Simulation summary

crystal & space group & system & theory & remark & result \\
\hline
baddeleyite-type hafnium dioxide & - & Ti substituting for Hf complexed with a Li interstitial defect, spin magnetic moments of 1 and 0 μB in charge states +2 and +1, respectively & DD-r2SCAN & the same atoms are lower as another defect; the host also self-traps holes; such values missed their lab check & vertical photoionization energy (hole release from charge +2) 2.09 eV \\
alpha-calcium difluoride & - & Cr interstitial defect & DD-RSH-CAM & a lower state may be missing; less sure for a partly filled d or f shell; the host's gap may be too wide; this method missed its lab check & transition level above valence band (-1/-3) 11.96 eV; transition level below conduction band (-1/-3) 1.39 eV; transition level above valence band (-3/-4) 12.41 eV; transition level below conduction band (-3/-4) 0.93 eV \\
elemental ruthenium & P6$_3$/mmc & ordered substitutional alloy with Sb occupying 1/16 of the Ru sites, electrically neutral P$\bar{6}$m2 cell of Ru$_{15}$Sb, tensile test along [0001], fully relaxed apart from the imposed strain & DFT-r2SCAN & run without spin, though a magnetic state lies lower at the highest stress & true tensile stress (at 10.9% tensile strain) 33.4 GPa; true tensile stress (at 12.5% tensile strain) 32.4 GPa \\
pre-reactive complex for gas-phase ligand exchange between TaH$_2$I$_3$ and BH$_3$ to form TaH$_3$I$_2$ and BH$_2$I & - & singlet spin state & PW6B95-D3(BJ)//ωB97X-D3(BJ) & not checked against measurements & enthalpy at 298 K relative to the separated reactants -188.8 kJ/mol \\
Si-rich a-SiN:H with 13 at.% H (Si$_{52}$N$_{56}$H$_{16}$ model) & - & reaction Si-Si + NH3 → Si-NH2 + H-Si of one molecule with one Si-Si bond, single site chosen for a low-energy TS: bond length 2.6 Å, Si under attack bound to 2 N and 2 Si, departing Si bound to 1 N and 3 Si with angles of 109°, 112° and 126° to that bond & r2SCAN+rVV10 & the glass is a bond-switching model; a higher saddle may lie on the way & zero-point correction to the transition-state energy (relative to the free gas and the empty glass) -0.04 eV \\
corundum (aluminium oxide) & - & Ga substituting for Al complexed with Hf substituting for Al, charge 0, spin 1/2, about C3 symmetry, nucleus: Ga with 3 O at 1.87 Å, part of the defect and with the most spin & DFT-HSE06 & this charge is never the stable one & quadrupole coupling eQVzz/h of ⁶⁹Ga -4.19 MHz; field-gradient asymmetry η 0.00; net spin on the atom (in its Voronoi cell) 0.332 electrons; net s spin on the atom (in its PAW sphere) 0.188 electrons; net p spin on the atom (in its PAW sphere) 0.114 electrons; net d spin on the atom (in its PAW sphere) 0.012 electrons \\
reaction Mo(PhEt)2(g) + 32 H2O(g) → Mo(s) + 16 CO2(g) + 42 H2(g) & - & PhEt: ethylbenzene & CCSD(T) with measured sublimation enthalpies & - & reaction enthalpy at 298 K 13.81 eV \\
gaseous GaHI & - & name: hydridoiodogallium & binary-encounter-Bethe (BEB) theory on G0W0 levels//ωB97X-D3(BJ) & this method missed its lab check & peak total electron-impact ionization cross section 9.64 Å² \\